Computed values

rev-vdW-DF2 predicts that Al in place of one Nb atom 4.1 Å below the Si-terminated NbSi2(10-12) surface has a height of Al relative to the top atomic plane of the clean surface of -4.06 Å, an off-center displacement of Al of 0.13 Å, a minimum Al–Si interatomic distance of 2.63 Å, a minimum Al–Nb interatomic distance of 3.00 Å, a Bader charge on Al of 1.49 e and a maximum atomic displacement d_max in the host of 0.14 Å. rev-vdW-DF2 gives one Al-for-Sc substitution 4.8 Å deep in ScSi(010) with Sc termination (axes c < a < b) (remark: run without spin, though it may be magnetic) a height of Al relative to the top atomic plane of the clean surface of -4.73 Å, an off-center displacement of Al of 0.09 Å, a minimum Al–Si interatomic distance of 2.65 Å, a Bader charge on Al of 1.15 e and a maximum atomic displacement d_max in the host of 0.06 Å. rev-vdW-DF2 gives substitutional Al at a site 2.2 Å below the W(110) surface a height of Al relative to the top atomic plane of the clean surface of -2.17 Å, an off-center displacement of Al of 0.01 Å, a minimum Al–W interatomic distance of 2.74 Å, a Bader charge on Al of 1.49 e and a maximum atomic displacement d_max in the host of 0.08 Å. rev-vdW-DF2 gives substitutional Al on the Si site 0.6 Å below the Ni-terminated δ-Ni2Si(100) surface (shortest axis b, longest axis c) a height of Al relative to the top atomic plane of the clean surface of -0.70 Å, an off-center displacement of Al of 0.13 Å, a minimum Al–Ni interatomic distance of 2.34 Å, a Bader charge on Al of 1.64 e and a maximum atomic displacement d_max in the host of 0.15 Å. rev-vdW-DF2 predicts that substitutional Al at a site 2.1 Å below the Mo(110) surface has a height of Al relative to the top atomic plane of the clean surface of -2.14 Å, an off-center displacement of Al of 0.02 Å, a minimum Al–Mo interatomic distance of 2.73 Å, a Bader charge on Al of 1.10 e and a maximum atomic displacement d_max in the host of 0.09 Å. rev-vdW-DF2 gives Al in place of one Si atom 4.4 Å below the Si-terminated tetragonal MoSi2(112) surface a height of Al relative to the top atomic plane of the clean surface of -4.33 Å, an off-center displacement of Al of 0.03 Å, a minimum Al–Si interatomic distance of 2.61 Å, a minimum Al–Mo interatomic distance of 2.64 Å, a Bader charge on Al of 1.66 e and a maximum atomic displacement d_max in the host of 0.08 Å.